Calculations on TaPt₂S₃Se₃ [P3m1] (-1.6% uniaxial strain along [1-100]) with HSE12s yield a calculated bandgap energy of 0.0 eV.